[the study of adsorption in HSE06 (starting from r²SCAN's structures)] (110)-oriented zinc-blende boron arsenide surface, slab: large: DFT-HSE06 adsorption energy of atomic hydrogen = -0.46 eV
[the study of adsorption in HSE06 (starting from r²SCAN's structures)] rock-salt YP (space group Fm-3m), (100) surface: DFT-HSE06 adsorption energy of atomic hydrogen = 0.70 eV, adsorption energy E_ads of CO calculated with the HSE06 hybrid functional = -0.41 eV, HSE06 adsorption energy difference E_ads(H) − E_ads(CO) = 1.11 eV
[the study of adsorption in HSE06 (starting from r²SCAN's structures)] (0001)-oriented trigonal copper(II) sulfide surface (space group P-3m1, #164): DFT-HSE06 adsorption energy of atomic hydrogen = -1.31 eV
[the study of adsorption in HSE06 (starting from r²SCAN's structures)] (010)-oriented orthorhombic Sc5Hf5C2N8 surface (space group Cmmm, #65): DFT-HSE06 adsorption energy of atomic hydrogen = 0.49 eV
[the study of adsorption in HSE06 (starting from r²SCAN+rVV10's structures)] (010)-oriented monoclinic V2Se9 surface (space group C2/c, #15): DFT-HSE06 adsorption energy of atomic hydrogen = 0.90 eV
[the study of adsorption in HSE06 (starting from r²SCAN's structures)] (0001)-oriented hexagonal CuAg5 surface (space group P-62m, #189): DFT-HSE06 adsorption energy of atomic hydrogen = -0.01 eV, adsorption energy E_ads of CO calculated with the HSE06 hybrid functional = -0.63 eV, HSE06 adsorption energy difference E_ads(H) − E_ads(CO) = 0.61 eV
[the study of adsorption in HSE06 (starting from r²SCAN's structures)] Gd2CrMo2O12 (space group Pba2), (110) surface: DFT-HSE06 adsorption energy of atomic hydrogen = -1.40 eV
[the study of adsorption in HSE06 (starting from r²SCAN+rVV10's structures)] (001)-oriented monoclinic K6MnSb5S12 surface (space group C2, #5), slab: large: DFT-HSE06 adsorption energy of atomic hydrogen = -0.38 eV
[the study of adsorption in HSE06 (starting from r²SCAN+rVV10's structures)] (001)-oriented orthorhombic Cs5RbPtTe2 surface (space group Pnma, #62): DFT-HSE06 adsorption energy of atomic hydrogen = -0.16 eV
[the study of adsorption in HSE06 (starting from r²SCAN's structures)] (100)-oriented cubic Cu7S4 surface (space group P-43m, #215): DFT-HSE06 adsorption energy of atomic hydrogen = -0.55 eV
[the study of adsorption in HSE06 (starting from r²SCAN+rVV10's structures)] (001)-oriented orthorhombic Rb3BAs2 surface (space group Immm, #71), slab: large: DFT-HSE06 adsorption energy of atomic hydrogen = 0.56 eV
[the study of adsorption in HSE06 (starting from r²SCAN's structures)] (100)-oriented orthorhombic strontium zirconate surface (space group Pnma, #62): DFT-HSE06 adsorption energy of atomic hydrogen = 0.85 eV
[the study of adsorption in HSE06 (starting from r²SCAN's structures)] HfGe (space group P21/m), (310) surface: DFT-HSE06 adsorption energy of atomic hydrogen = -0.23 eV, DFT-HSE06 adsorption energy of atomic nitrogen = -0.72 eV, HSE06 adsorption energy difference ΔE_H* − ΔE_N* = 0.48 eV
[the study of adsorption in HSE06 (starting from r²SCAN's structures)] (0001)-oriented trigonal Zr2TaSn2C2 surface (space group P-3m1, #164): DFT-HSE06 adsorption energy of atomic hydrogen = 0.02 eV
[the study of adsorption in HSE06 (starting from r²SCAN's structures)] (100)-oriented monoclinic CaAgTlIn surface (space group P21/m, #11): DFT-HSE06 adsorption energy of atomic hydrogen = -0.09 eV, adsorption energy E_ads of CO calculated with the HSE06 hybrid functional = -0.61 eV, HSE06 adsorption energy difference E_ads(H) − E_ads(CO) = 0.51 eV